Computed values

PBEsol predicts that ZrSi₄C₅ (space group I4̄) has a harmonic average of the effective mass of holes over crystal directions of 1.288 m_0, a GH of 98.52 GPa, an isotropic Young's modulus in the Voigt–Reuss–Hill (VRH) scheme of 253.9 GPa, a c11 of 306.5 GPa and a c12 of 134.6 GPa.